First-principles data

formula  space group  system  functional  volume [Å³ per atom]
GeSi3  P3m1  -  RPBE  22
AgNiAsBr  R3m, no. 160  P = 4.5 GPa  PW91  19